Relaxed structures from a DFT study of Fe on Y's site in Y2O3 (Ia-3); on the Y site with 6 O at a mean 2.28 Å

They can include metastable forms, forms that only their symmetry keeps from distorting, and reference structures, such as a clean host or a free molecule. Many lattices were held, and may come from another functional. Learned potentials proposed many of the starting structures, and made any amorphous part.

A supercell with the defect (1 Fe, 96 O and 63 Y atoms, charge -1, net moment 4 μB), relaxed in HSE06:
160
Lattice="0 -10.6089 -10.6089 -10.6089 10.6089 0 10.6089 0 -10.6089" pbc="T T T"
O 6.796 -6.689 -20.172
O 9.554 -9.112 -19.818
O 1.354 -1.011 -19.77
Y 7.607 -5.31 -18.568
Y -2.268 -0.003 -18.604
Y 5.294 -2.646 -18.223
Y -0.001 2.631 -18.237
O 9.229 -6.35 -17.406
O 3.92 -4.259 -17.406
O 1.384 1.046 -17.387
O 6.347 -6.796 -17.295
O 1.042 -3.808 -17.3
O -1.031 -1.486 -17.289
O 6.786 -3.924 -16.962
O 3.805 -1.376 -16.963
O -1.48 1.382 -16.942
Y 7.96 -7.611 -15.917
Y 5.301 -5.305 -15.915
Y 2.646 -2.999 -15.919
Y -2.647 -2.296 -15.921
Y -0.001 0.004 -15.913
Y 2.655 2.306 -15.914
O 3.81 -6.686 -14.869
O -1.489 -3.925 -14.867
O 9.111 -3.929 -14.874
O 1.49 -1.382 -14.862
O -3.816 1.379 -14.867
O 4.256 -3.817 -14.535
O -4.26 -1.489 -14.532
O 6.349 -1.493 -14.534
O 1.049 1.491 -14.524
O -1.044 3.813 -14.533
O 3.919 -9.564 -14.425
O 6.681 -6.352 -14.427
O 1.379 -4.26 -14.424
O -1.382 -1.045 -14.419
O 3.928 1.043 -14.42
Y 5.296 -7.961 -13.61
Y -0.002 -2.654 -13.61
Y -2.293 -5.318 -13.257
Y 2.995 -5.31 -13.256
Y -3.005 -0.002 -13.261
Y 2.304 0.001 -13.26
Y -2.307 5.307 -13.262
Y 7.641 -0.004 -13.233
Y 0.001 -8.007 -12.87
Y -5.312 -2.65 -12.906
Y 5.305 -2.653 -12.915
Y 0 2.654 -12.911
O 1.379 -6.345 -12.09
O -3.922 -4.263 -12.098
O 6.679 -4.262 -12.106
O -6.678 -1.034 -12.1
O 3.918 -1.045 -12.098
O -1.38 1.042 -12.099
O 1.383 4.258 -12.099
O 4.257 -6.797 -11.988
O -1.042 -3.818 -11.989
O 1.041 -1.49 -11.987
O -4.259 1.49 -11.99
O 6.358 1.481 -11.991
O 4.261 3.812 -11.988
O -1.049 6.782 -11.996
O 1.503 -9.222 -11.664
O 3.811 -3.925 -11.652
O 6.78 -1.386 -11.658
O -1.49 3.919 -11.654
O -1.486 -6.693 -11.644
O -3.813 -1.382 -11.65
O 1.489 1.38 -11.649
Y 2.632 -7.634 -10.609
Y 0.003 -5.312 -10.607
Y 5.305 -5.304 -10.609
Y -2.652 -3.005 -10.611
Y -8.003 -2.264 -10.624
Y 2.653 -2.303 -10.608
Y -5.31 -0.001 -10.606
Y 0 0 -10.609
Y 5.31 0.001 -10.612
Fe 10.605 -0.002 -10.611
Y -2.653 2.303 -10.61
Y 8.002 2.265 -10.593
Y 2.652 3.005 -10.607
Y -0.003 5.312 -10.611
Y -2.631 7.634 -10.609
O 1.49 -3.919 -9.564
O -1.489 -1.38 -9.569
O -6.78 1.386 -9.559
O 3.813 1.382 -9.568
O -3.811 3.925 -9.566
O 1.486 6.693 -9.574
O -1.501 9.223 -9.556
O 1.049 -6.782 -9.222
O -4.261 -3.812 -9.23
O -6.358 -1.481 -9.227
O 4.259 -1.49 -9.228
O -1.041 1.49 -9.231
O 1.041 3.818 -9.229
O -4.257 6.798 -9.231
O -1.383 -4.258 -9.119
O 1.38 -1.042 -9.119
O -3.918 1.045 -9.12
O 6.677 1.034 -9.118
O -6.679 4.262 -9.112
O 3.921 4.262 -9.12
O -1.38 6.346 -9.128
Y 0 -2.654 -8.307
Y -5.305 2.653 -8.303
Y 5.311 2.65 -8.312
Y 0 8.007 -8.348
Y 2.307 -5.307 -7.956
Y -7.641 0.004 -7.985
Y -2.304 -0.001 -7.958
Y 3.004 0.002 -7.957
Y -2.995 5.31 -7.962
Y 2.293 5.318 -7.961
Y 0.002 2.654 -7.608
Y -5.296 7.961 -7.609
O -3.928 -1.043 -6.798
O 1.382 1.044 -6.799
O -1.379 4.26 -6.794
O -6.681 6.351 -6.791
O -3.919 9.564 -6.793
O 1.044 -3.813 -6.685
O -1.049 -1.492 -6.694
O -6.349 1.494 -6.683
O 4.259 1.489 -6.686
O -4.255 3.818 -6.683
O 3.816 -1.38 -6.351
O -1.491 1.381 -6.356
O 1.489 3.925 -6.35
O -9.111 3.929 -6.344
O -3.81 6.686 -6.349
Y 0 -5.305 -5.304
Y -2.655 -2.306 -5.304
Y -5.305 0 -5.304
Y 0.001 -0.004 -5.305
Y 5.304 0 -5.305
Y 2.647 2.296 -5.297
Y -2.646 2.999 -5.299
Y -5.301 5.305 -5.303
Y 0 5.304 -5.304
Y -7.961 7.611 -5.301
O 1.48 -1.383 -4.275
O -3.805 1.376 -4.254
O -6.786 3.924 -4.256
O 1.03 1.486 -3.93
O -1.042 3.808 -3.918
O -6.347 6.796 -3.923
O -1.384 -1.046 -3.831
O -3.92 4.259 -3.812
O -9.229 6.349 -3.812
Y 0.001 -2.631 -2.981
Y -5.294 2.646 -2.995
Y 2.268 0.003 -2.614
Y -7.607 5.31 -2.65
O -1.354 1.009 -1.446
O -9.556 9.113 -1.399
O -6.797 6.689 -1.046
Y -5.305 5.305 0
